Simulation summary

GGA-PBE predicts that HfZr2TiO8 (space group Cmm2) (+2.4% biaxial strain in the (001) plane, other dimensions held) has a mean distance to the nearest neighbour of 2.042 Å, a shortest distance from Hf to its first shell of neighbours of 2.099 Å and a longest distance from Hf to its first shell of neighbours of 2.149 Å. PET-OMat-S+D3(BJ) (machine-learned potential) predicts that GaIn2N3 (space group I-4m2) has a bulk modulus of 140 GPa. PET-OMat-S (machine-learned potential) predicts that Si7C3Ge4 (space group R3m) has a lowest optical phonon at the zone centre (negative if imaginary) of 49.77 cm⁻¹. CHGNet 0.3.0 (machine-learned potential) predicts that hexagonal Rb3Sb (space group P63/mmc) (-1.2% biaxial strain in the (0001) plane) has a volume of 49.4 Å³/atom. GGA-PBEsol gives a free-standing 2D crystal of WAsBr (+2% in-plane biaxial strain) (remark: without LO-TO splitting) a highest zone-center phonon frequency of 270 cm-1. GGA-PBEsol gives SrFI (space group P63/mmc) an elastic Debye temperature of 239.0 K. rSCAN predicts that a free-standing 2D crystal of yttrium monochloride (YCl) has a work function of 4.58 eV. As measured, Sn (white tin (tetragonal), I41/amd) has a density of 7.31 g/cm³. GGA-PBE predicts that tin (Sn) (space group Pm-3m) has a density of 6.698 g/cm³, a mean distance to the nearest neighbour of 3.087 Å, a lattice constant a of 3.087 Å and a mean distance from the Sn site to its 6 nearest neighbours of 3.087 Å. GGA-PBE predicts that Al4PAs3 (space group Amm2) has a density of 3.298 g/cm³ and a mean distance to the nearest neighbour of 2.438 Å. PET-OMat-S (machine-learned potential) gives Heusler Ni2MnGe (space group Fm-3m) (remark: without LO-TO splitting) a highest zone-center phonon frequency of 241 cm-1. PW91 gives Cd6S3SeTe2 (space group P3m1) a formation energy of -0.55 eV/atom. r²SCAN predicts that R8 Ge (space group R-3) (remark: doubtful) has a density of states within about 0.2 eV of the Fermi level of 0.073 states/eV per atom. PET-OMAD-S (machine-learned potential) predicts that MgGaAlO4 (space group Imma) (-2% biaxial strain in the (001) plane) has an energy relative to the unstrained cell of 5.611 meV/atom and a mean in-plane stress, positive in tension of -4.644 GPa. GGA-PBE predicts that ordered Ga0.4Al0.6As (space group I-4m2) has a mean electron effective mass of 0.07 m_e. MACE-MPA-0 (machine-learned potential) gives NbTaSc2O8 (space group Pnc2) (remark: without LO-TO splitting) a highest zone-center phonon frequency of 813 cm-1. r²SCAN gives KBiHf2O6 (space group Pmm2) (+3% uniaxial strain along [100]) a mean electron effective mass of 1.32 m_e.